Simulation summary

FeB-type HfSi in Pnma was studied in r²SCAN, where its theoretical band gap equals 0.00 eV.
Within DD-r²SCANH with spin-orbit coupling, NiLaSbO6 in P312 is found to have a theoretical band gap of 3.59 eV.
In the lab, CuGaSe2 (chalcopyrite, I-42d) shows a band gap of 1.7 eV (298 K). Within HSE, CuGaSe2 in P-4m2 is found to have a theoretical band gap of 0.95 eV.
Au2PtS4 in Fmmm was studied in r²SCAN+rVV10, where its theoretical band gap equals 0.96 eV.
Within HSE, BaMg3Al2Si2O10F2 in C2 is found to have a theoretical band gap of 6.98 eV.
AlRu4Si3 in R-3m was studied in r²SCAN, where its theoretical band gap equals 0.00 eV.
Al2SbTe in P-3m1 was studied in HSE, where its theoretical band gap equals 1.11 eV.
Within HSE, ThCrLu2O8 in P-42m is found to have a theoretical band gap of 3.46 eV.